According to r2SCAN meta-GGA, Ca3Zn3In8 (space group Immm) has a Zn 3d electron count per atom (filled states) of 10, a centroid of the occupied Zn 3d PDOS (EF = 0) of -7.78 eV, an In 5s electron count per atom (filled states) of 1.2, a centroid of the occupied In 5s PDOS (EF = 0) of -5.76 eV, an In 5p electron count per atom (filled states) of 2.5 and a centroid of the occupied In 5p PDOS (EF = 0) of -3.00 eV.